Calculated properties

DFT (r2SCAN) predicts that Pb substituting for Na in NaSrBO3 (P21/c) (1 in 8) has a lattice parameter along the a axis of 5.349 Å, a length of lattice vector b of 9.226 Å, a lattice constant c of 6.200 Å, a mean distance between the dopant and its 6 nearest neighbours of 2.635 Å and a relative change in mean atomic volume of 3.681 %.
hybrid DFT (HSE06) gives Zn substituting for Ga in Sc10Ga3As3 (P-62m) (1 in 6) a DOS within ~0.4 eV of EF of 0.479 states/eV per atom.